First-principles data

According to r2SCAN, a (1 0 0)-oriented YbAu<sub>2</sub>Si<sub>2</sub> surface [I4/mmm, tetragonal] (10.6-Å-thick slab) has a mean NN distance of 2.557 Å, a film thickness (nucleus to nucleus) of 8.881 Å and a smallest interatomic separation of 2.266 Å.

According to r2SCAN, a (1 1 0)-oriented SrCaAuAl surface [Amm2, orthorhombic] (10.9-Å-thick slab) has a mean NN distance of 2.873 Å, a film thickness (nucleus to nucleus) of 9.663 Å and a smallest interatomic separation of 2.504 Å.

At the r2SCAN level, a (0 0 1)-oriented Sr<sub>3</sub>MgIn surface [Cmcm, orthorhombic] (5.8-Å-thick slab) shows a mean NN distance of 3.383 Å, a film thickness (nucleus to nucleus) of 3.153 Å and a smallest interatomic separation of 3.320 Å.

According to r2SCAN, a (1 1 1)-oriented cubic TiAl<sub>3</sub> surface (6.8-Å-thick slab) has a mean NN distance of 2.740 Å, a film thickness (nucleus to nucleus) of 4.910 Å and a smallest interatomic separation of 2.659 Å.

At the PBEsol level, a (1 0 0)-oriented YCo<sub>2</sub>Ga<sub>2</sub> surface [I4/mmm, tetragonal] (8.0-Å-thick slab) shows a mean NN distance of 2.433 Å, a film thickness (nucleus to nucleus) of 6.941 Å and a smallest interatomic separation of 2.333 Å.

At the PBEsol level, a (110) slab of ZrTiO<sub>4</sub> (t<sub>film</sub> ≈ 7 Å, surface ∥ parent {100}_tet, Se replacing the outermost O) shows a mean NN distance of 2.070 Å, a geometric thickness (center to center of the outermost atoms) of 8.025 Å and a nearest-neighbor distance between a substituted site and the rest of the film of 2.443 Å.

At the HSE06 level, a (11-20)-oriented Sc<sub>2</sub>Te<sub>3</sub> surface [R-3, rhombohedral] (7.0-Å-thick slab) shows a mean NN distance of 2.810 Å, a film thickness (nucleus to nucleus) of 6.182 Å and a smallest interatomic separation of 2.729 Å.

At the PBEsol level, the (110) surface of CoPt5Cu4 [P4/mmm] (7.7 Å film) shows a mean NN distance of 2.570 Å, a film thickness (nucleus to nucleus) of 5.726 Å and a smallest interatomic separation of 2.510 Å.

According to r2SCAN, Fe4Pd3Pt2 [Imm2] (remark: doubtful: the cells may differ in a second way, such as a distortion that only some of them made, so their differences needn't come from the stated change) has a mean NN distance of 2.573 Å, a lattice constant a of 3.897 Å, a unit cell dimension b of 8.163 Å, a cell parameter along the c axis of 7.930 Å, a mean separation ⟨d⟩ between palladium and its 12 closest neighbors of 2.717 Å and a mean separation ⟨d⟩ between platinum and its 12 closest neighbors of 2.710 Å.

At the PBEsol level, a (0 1 0)-oriented Fe<sub>3</sub>B surface [Pnma, orthorhombic] (16.3-Å-thick slab) shows a mean NN distance of 2.040 Å, a film thickness (nucleus to nucleus) of 15.46 Å and a smallest interatomic separation of 2.014 Å.

At the PBEsol level, the (101) surface of InBi [P4/nmm] (13.8 Å film) shows a mean NN distance of 3.087 Å, a film thickness (nucleus to nucleus) of 11.51 Å and a smallest interatomic separation of 3.049 Å.

At the HSE06 level, a (0 1 0)-oriented double perovskite Ca<sub>2</sub>CoTeO<sub>6</sub> surface (11.2-Å-thick slab) shows a mean NN distance of 1.951 Å, a film thickness (nucleus to nucleus) of 10.32 Å and a smallest interatomic separation of 1.727 Å.

At the r2SCAN level, a (1 0 0)-oriented BaCu<sub>2</sub>P<sub>2</sub> surface [P4/nmm, tetragonal] (4.2-Å-thick slab) shows a mean NN distance of 2.475 Å, a film thickness (nucleus to nucleus) of 2.896 Å and a smallest interatomic separation of 2.271 Å.

At the PBEsol level, a (110) slab of Ca<sub>3</sub>SnSe<sub>4</sub> (film thickness ~12 Å, {100}-oriented with respect to the parent cubic axes, Zn in place of the outermost Ca) shows a mean NN distance of 2.602 Å, a geometric thickness (center to center of the outermost atoms) of 8.893 Å and a nearest-neighbor distance between a substituted site and the rest of the film of 2.448 Å.

According to HSE06, the (11-20) surface of CaAgF3 [R3c] (5.9 Å film) has a mean NN distance of 2.221 Å, a film thickness (nucleus to nucleus) of 5.165 Å and a smallest interatomic separation of 2.162 Å.

According to r2SCAN, a (0 1 0)-oriented Mg<sub>4</sub>La<sub>2</sub>PtAg surface [Amm2, orthorhombic] (4.4-Å-thick slab) has a mean NN distance of 2.717 Å, a film thickness (nucleus to nucleus) of 2.945 Å and a smallest interatomic separation of 2.608 Å.

According to HSE06, a (1 0 0)-oriented KHg<sub>2</sub>AlS<sub>4</sub> surface [I222, orthorhombic] (12.8-Å-thick slab) has a mean NN distance of 2.407 Å, a film thickness (nucleus to nucleus) of 12.81 Å and a smallest interatomic separation of 2.247 Å.

According to r2SCAN, a (0 1 0)-oriented Ni<sub>3</sub>AgSn<sub>2</sub>Bi surface [Cm, monoclinic] (10.4-Å-thick slab) has a mean NN distance of 2.562 Å, a film thickness (nucleus to nucleus) of 8.573 Å and a smallest interatomic separation of 2.442 Å.

At the r2SCAN level, a (1 1 0)-oriented Ti<sub>4</sub>FeRh surface [P4/mmm, tetragonal] (6.4-Å-thick slab) shows a mean NN distance of 2.523 Å, a film thickness (nucleus to nucleus) of 4.281 Å and a smallest interatomic separation of 2.421 Å.

At the r2SCAN level, a (1 0 0)-oriented Pt<sub>2</sub>Ni<sub>8</sub>Ga surface [C2/m, monoclinic] (12.3-Å-thick slab) shows a mean NN distance of 2.460 Å, a film thickness (nucleus to nucleus) of 11.65 Å and a smallest interatomic separation of 2.399 Å.

According to PBEsol, a (0 1 0)-oriented oP10-FeB<sub>4</sub> surface (5.3-Å-thick slab) has a mean NN distance of 1.729 Å, a film thickness (nucleus to nucleus) of 4.638 Å and a smallest interatomic separation of 1.620 Å.

According to r2SCAN, a (1 0 0)-oriented NaCaClBr<sub>2</sub> surface [Cmcm, orthorhombic] (4.1-Å-thick slab) has a mean NN distance of 2.756 Å, a film thickness (nucleus to nucleus) of 3.287 Å and a smallest interatomic separation of 2.718 Å.

According to r2SCAN, a (1 1 0)-oriented V<sub>5</sub>Al<sub>4</sub> surface [I4/mmm, tetragonal] (18.4-Å-thick slab) has a mean NN distance of 2.578 Å, a film thickness (nucleus to nucleus) of 16.25 Å and a smallest interatomic separation of 2.526 Å.

At the r2SCAN level, a (1 1 0)-oriented Zr<sub>3</sub>ZnO surface [Cmcm, orthorhombic] (12.9-Å-thick slab) shows a mean NN distance of 2.341 Å, a film thickness (nucleus to nucleus) of 11.66 Å and a smallest interatomic separation of 2.120 Å.

According to r2SCAN, a (1 0 0)-oriented ZrNb<sub>2</sub>VN<sub>4</sub> surface [Imm2, orthorhombic] (7.4-Å-thick slab) has a mean NN distance of 2.061 Å, a film thickness (nucleus to nucleus) of 6.042 Å and a smallest interatomic separation of 1.896 Å.

According to r2SCAN, a (1 0 0)-oriented CrPtNi<sub>3</sub> surface [C2/m, monoclinic] (19.0-Å-thick slab) has a mean NN distance of 2.410 Å, a film thickness (nucleus to nucleus) of 17.52 Å and a smallest interatomic separation of 2.270 Å.

According to r2SCAN, the (110) surface of TiFeIrGa [F-43m] (6.3 Å film) (remark: doubtful) has a mean NN distance of 2.532 Å, a film thickness (nucleus to nucleus) of 4.669 Å and a smallest interatomic separation of 2.488 Å.

At the r2SCAN level, the (11-20) surface of Hf6InN [R-3] (8.4 Å film) shows a mean NN distance of 2.284 Å, a film thickness (nucleus to nucleus) of 7.408 Å and a smallest interatomic separation of 2.072 Å.

According to r2SCAN, a (1 0 1)-oriented HfSb<sub>2</sub> surface [I4/mcm, tetragonal] (11.3-Å-thick slab) has a mean NN distance of 2.890 Å, a film thickness (nucleus to nucleus) of 10.42 Å and a smallest interatomic separation of 2.823 Å.

According to PBEsol, the (100) facet of NdNi₂P₂ [I4/mmm, #139] (t_film = 3.9 Å) has a mean NN distance of 2.304 Å, a film thickness (nucleus to nucleus) of 2.018 Å and a smallest interatomic separation of 2.186 Å.

At the r2SCAN level, the (11-20) surface of Au3AgZn4 [R-3m] (6.6 Å film) shows a mean NN distance of 2.664 Å, a film thickness (nucleus to nucleus) of 4.802 Å and a smallest interatomic separation of 2.630 Å.

According to r2SCAN, the (10-10) surface of Ti6AuAs2 [P-62m] (12.1 Å film) has a mean NN distance of 2.615 Å, a film thickness (nucleus to nucleus) of 10.47 Å and a smallest interatomic separation of 2.571 Å.